Fe8Si2B3 (space group Pmmn) was studied in DFT-r2SCAN, where its magnetisation μ_0M equals 1.54 T and its electron spin polarisation at ε_F equals -39 %.

Cs4CaPu3O12 (space group Im-3m) was studied in DFT-r2SCAN, where its magnetisation μ_0M equals 0.21 T.

Within r²SCAN+rVV10, YTe (space group P-6m2) is found to have a magnetisation μ_0M of 0.17 T and an electron spin polarisation at ε_F of -17 %.

the Zr-Co-Al compound ZrCo4Al (space group F-43m) was studied in DFT-r2SCAN, where its magnetisation μ_0M equals 0.80 T and its electron spin polarisation at ε_F equals -51 %.

Within r²SCAN+U, CoGdTeO6 (space group P-31c) is found to have a magnetisation μ_0M of 0.75 T.

the sodium calcium copper fluoride NaCaCuF6 (space group P-31c) was studied in DFT-r2SCAN, where its magnetisation μ_0M equals 0.19 T.

Fe5Ba7Ge2O20 (space group R-3m) was studied in r²SCAN+U, where its magnetisation μ_0M equals 0.15 T and its electron spin polarisation at ε_F equals 100 %.

the Zr-Ni-Ga compound ZrNi6Ga (space group P4/mmm) was studied in DFT-r2SCAN, where its magnetisation μ_0M equals 0.057 T and its electron spin polarisation at ε_F equals -72 %.

the Gd-Y-Pd-In compound GdY2Pd3In3 (space group Amm2) was studied in DFT-r2SCAN, where its magnetisation μ_0M equals 0.45 T and its electron spin polarisation at ε_F equals -5 %.

Within DFT-r2SCAN, the Ba-Rh-Cu compound Ba4Rh3Cu (space group Pmm2) is found to have a magnetisation μ_0M of 0.022 T and an electron spin polarisation at ε_F of -8 %.

Within r²SCAN+U+rVV10, the cesium yttrium cobalt chloride CsYCoCl6 (space group C2) is found to have a magnetisation μ_0M of 0.12 T.

Within r²SCAN+rVV10, Ce(HSeO3)(SeO3) (space group Pca21) is found to have a magnetisation μ_0M of 0.042 T.